Computed values

compound & symmetry & case & theory & remark & result \\
\hline
Cd1 Li2 Se2 Si1 Te2 & C2 & - & DFT-PBEsol & - & electron band mass 0.17 mₑ \\
Fe4 Nb1 Sc1 & F$\bar{4}$3m & - & DFT (r2SCAN) & without LO-TO splitting & ω$_{max}$(Γ) 366 cm^-1 \\
Ge5 Se5 Sn1 Te1 & P3m1 & at 1.5 GPa & DFT (LDA) & - & V/N 22 Å^3/atom \\
Al1 Ir1 Ti1 Zn1 & F$\bar{4}$3m & - & DFT-PBEsol & without LO-TO splitting & ω$_{max}$(Γ) 296 cm^-1 \\
I4 Mg1 V1 & R$\bar{3}$m & - & DFT (LDA) & - & maximum atom-resolved spin moment 2.967 Bohr magnetons \\
B1 In1 Li2 S4 & I$\bar{4}$ & - & PET-OMAD-S (machine-learned potential) & - & V/N 18 Å^3/atom \\
GdTaO4 & P2/c & +2% biaxial strain in the (001) plane, other dimensions held & r2SCAN0 & - & maximum atom-resolved spin moment 6.963 Bohr magnetons; strain energy 10.72 meV atom⁻¹; direction-averaged in-plane stress σ$_{ip}$ (positive for tension) 6.477 GPa \\
B2 Co2 Fe1 Ni1 & Fmm2 & - & DFT (LDA) & - & electronic DOS in a window of about ±0.4 eV centered on the Fermi energy 1.033 states/eV per atom; spin polarization near the Fermi level -44.90 %; maximum atom-resolved spin moment 1.928 Bohr magnetons \\